Computed values

amorphous In-Ga-Zn oxide (In:Ga:Zn = 1:3:6), O atom (bonded to 1 Ga and 2 Zn at 1.87 to 2.01 Å), defect-free, quenched sample 5 | LAK on r²SCAN geometries (remark: such values missed their lab check; a learned potential made the glass) | quadrupole coupling C_Q of ¹⁷O: -5.15 MHz
β-Si3N4(0001) with 6.0 NH2 and 6.0 NH per nm², etch step (*N)2(*NH)SiF + HCl(g) → (*N)(*NH)SiClF + *NH (HCl breaking the Si-N back bond (to *N)), 1.50 nm² cell | r²SCAN+rVV10 (remark: not checked against measurements; a proton is already shared or passed in the adsorbed state) | adsorption energy before reaction (negative if bound): -1.11 eV